Calculations on CoMoTc$_{2}$Ti$_{2}$ (#164) with r²SCAN yield a largest atomic moment of 1.46 μB, a magnetisation of 0.15 T, a size of the spin polarisation at Fermi level of 51 % and a lead of parallel spins over the best other order of 7 meV per magnetic atom. Calculations on a (110)-oriented Cu$_{2}$NiSiTe$_{4}$ surface (#121) with r²SCAN yield a work function of 5.00 eV. Calculations on Ba$_{2}$H$_{4}$Pt (#57) with r²SCAN yield a density of 6.10 g/cm³, an energy above competing phases of 27 meV/atom and a cohesive energy of 3.40 eV/atom. With HSE, we obtain for AlBa$_{3}$BrTe$_{4}$ (#140) a calculated least direct gap of 2.68 eV and a calculated band gap with spin-orbit coupling of 2.54 eV. Calculations on vanadium on the Al site in Al$_{2}$P$_{4}$Sr$_{3}$ (#15) with derived from HSE06, and from the study of a defect (r2SCAN, against HSE06's band edges) yield a distance of V's acceptor level from the nearer band edge of 0.44 eV. Calculations on Cd6Te5S (P3m1) with r²SCAN yield an electronic permittivity by r2SCAN of 7.33. With r2SCAN+rVV10, we obtain for Cs$_{2}$Te$_{2}$ (#65) a volume of 44.2 Å³/atom. Calculations on As on Se's site in Ag3PSe4 (Pmn21) with r2SCAN, against HSE06's band edges yield a defect's deepest level, from the nearer band edge of 0.54 eV and a dopant acceptor level above the valence-band top of 0.86 eV.